{"compound": "Li4BiNb3O12", "space_group": "R3", "system": "(11-20) surface", "method": "r²SCAN", "surface energy [J/m²]": 1.08}
{"compound": "Ti2VBC2", "space_group": "Cmcm", "system": "(101) facet", "method": "r²SCAN", "surface energy [J/m²]": 2.16}
{"compound": "1T-titanium diselenide", "system": "(0001) facet", "method": "r²SCAN+rVV10", "surface energy [J/m²]": 0.19}
{"compound": "GeSi", "space_group": "P21", "system": "(001) facet", "method": "r²SCAN", "surface energy [J/m²]": 1.24}
{"compound": "Zr11NbSn6", "space_group": "P-31m", "system": "(10-10) facet", "method": "r²SCAN", "surface energy [J/m²]": 1.33}
{"compound": "Y4Ga2O9", "space_group": "P21/c", "system": "(011) facet", "method": "r²SCAN", "surface energy [J/m²]": 1.28}
{"compound": "Lu2OsAl3", "space_group": "P63/mmc", "system": "(10-11) facet", "method": "r²SCAN", "surface energy [J/m²]": 1.43}
{"compound": "Co2Ir3", "space_group": "C2/m", "system": "(112) facet", "method": "r²SCAN", "surface energy [J/m²]": 2.26}
{"compound": "Ca7Zn16GeSb16", "space_group": "C2/m", "system": "(441) facet", "method": "r²SCAN", "surface energy [J/m²]": 0.47}
{"compound": "MgHg2ZnSe4", "space_group": "I-4", "system": "(103) facet", "method": "r²SCAN+rVV10", "surface energy [J/m²]": 0.54}
{"compound": "Ti6TaRu7", "space_group": "R-3", "system": "(40-41) facet", "method": "r²SCAN", "surface energy [J/m²]": 3.06}
{"compound": "Ag2HgSnSeS3", "space_group": "Cm", "system": "(001) facet", "method": "r²SCAN+rVV10", "surface energy [J/m²]": 0.38}